{"compound": "CsBeScSe3", "space_group": "Cmcm", "method": "r2SCAN+rVV10", "energy above hull (E_hull) [meV atom⁻¹]": 0.0, "crystal binding energy relative to isolated atoms [eV/atom]": 4.42, "crystallographic density D_x [g cm⁻³]": 4.48}